Calculated properties

crystal, symmetry, case, theory, remark, surface energy [J/m²]
InAlAsSb (100), Pmmn, 7.5 Å film, LDA, doubtful: it includes the strain energy of another functional's geometry, 0.57
Ba2SrFeO6 (100), I4/m, 5.9 Å film, PET-OMat-S (machine-learned potential), -, 0.82